| Compound | Symmetry | Functional | Result | experiment |
|---|---|---|---|---|
| LiCuMgSiS₄ | I4̄, #82 | r²SCAN | density 2.68 g/cm³; energy above competing phases 4 meV/atom; cohesive energy 4.05 eV/atom | - |
| Ta3WMn4 | Im-3m | r²SCAN | volume 13.9 Å³/atom | - |
| NiSi₂Sb | P3m1, #156 | r2SCAN+rVV10 | energy of formation -0.22 eV/atom | - |
| TiCo₂Pt | Fm3̄m, #225 | r²SCAN | gain of a spin spiral over the lowest collinear order 0.0 meV per magnetic atom; twist of the spin spiral 0 ° per nm; angle from collinear of the spiral's nearest spins that turn 0.00 °; share of a twist's cost that competing couplings take away 15 % | - |
| Au2HfS3 | P1 | r2SCAN+rVV10 | volume 21.3 Å³/atom | - |
| BaFe₂O₃(OH)₂·9H₂O | P1̄, #2 | r2SCAN+rVV10 | net moment 0.00 μB/atom | - |
| γ-In₂Se₃ | - | r2SCANh | energy of formation -0.73 eV/atom | In2Se3 (SOL-A): formation enthalpy -78 kcal/mol (298 K) |
| AlSnTaO6 | P321 | r2SCAN+rVV10 | energy of formation -2.82 eV/atom | - |